Simulation summary

r2SCAN, at 300 K with vibrations predicts that Mg₅Ni₃O₈ (I4/mmm) has a r2SCAN volume at 300 K including vibrational effects of 9.35 Å³/atom.